DFT results

formula, system, functional, remark, result
"β-Si3N4(0001) (NH2: 6.0 nm⁻², NH: 6.0 nm⁻²)", "etch step (*N)2(*NH)SnF + HF(g) → (*N)2SnF2···*NH2 (HF adding across the Sn-N back bond (to *NH); Sn in place of the reacting Si atom), simulation box with 1.50 nm² in-plane area", r2SCAN+rVV10, the saddle may be that of another motion; so low a frequency is only rough, lower bound on the imaginary frequency of the transition state 52 cm^-1
OH-covered SiO2 (101) surface (α-cristobalite model) with 4.9 (Si-O)3Si-OH groups per nm², "etch step (*O)3Si(OH) + HF(g) → (*O)2SiF(OH) + *OH (HF breaking the Si-O back bond, with a neighbouring group of the surface as the proton's relay), periodic surface cell, 1.63 nm² in area", r2SCAN+rVV10, -, lower bound on the imaginary frequency of the transition state 562 cm^-1
a-HfO2 with an OH site density of 6.7 sites/nm², "reaction Hf(NMe2)4 → Hf(NMe2)3* + NMe2* (Hf(NMe2)4 = tetrakis(dimethylamido)hafnium), 1.19 nm² of surface per supercell", r2SCAN+rVV10, one patch of a glass that a learned potential made, lower bound on the imaginary frequency of the transition state 74 cm^-1
hydrogen-terminated silicon (111) with one Si-H bond per top-layer atom, "etch step (*Si)SiI3 → *SiI + SiI2(g) (SiI2 leaving), simulation box with 1.15 nm² in-plane area", r2SCAN+rVV10, so low a frequency is only rough, lower bound on the imaginary frequency of the transition state 93 cm^-1
H-terminated Si0.5Ge0.5(100)-(2×1) with one H per dimer atom, "etch step (*Ge)2(*GeH)Si(OH) + H2O(g) + H2O(g) → (*Ge)(*GeH)Si(OH)2 + *GeH + H2O(g) (H2O breaking the Si-Ge back bond, with a second H2O as the proton's relay), Si site with initial bond lengths Si-O 1.66 Å and Si-Ge 2.39, 2.39, 2.46 Å, breaking the 2.39 Å bond, 1.22 nm² cell", r2SCAN+rVV10, one random arrangement of the alloy, lower bound on the imaginary frequency of the transition state 701 cm^-1
"F/H-terminated AlN(10-10) (one F per surface Al, one H per surface N)", "etch step *Al + *NH + HCl(g) + H2O(g) → *Al-Cl + *NH-H + H2O(g) (HCl splitting its H-Cl bond over Al and NH, with H2O as the proton's relay), simulation box with 0.93 nm² in-plane area", r2SCAN+rVV10, so low a frequency is only rough, lower bound on the imaginary frequency of the transition state 84 cm^-1
bare α-Al2O3(0001), "etch step (*Br)2(*O)3AlBr → the surface without it + AlBr3(g) (AlBr3 leaving; once the site has reacted with 3 HBr), 1.37 nm² cell", r2SCAN+rVV10, the saddle covers only part of the step; so low a frequency is only rough, lower bound on the imaginary frequency of the transition state 66 cm^-1
"TiN(111) ending in a complete oxygen layer at the would-be nitrogen sites, with every third O atom bonded to H", "reaction O-H* + AlMe2(OiPr) → O-AlMe(OiPr)* + CH4 (AlMe2(OiPr) = isopropoxodimethylaluminium), 0.93 nm² of surface per supercell", r2SCAN+rVV10, -, lower bound on the imaginary frequency of the transition state 1106 cm^-1; zero-point correction to the activation energy measured from the separated reactants -0.06 eV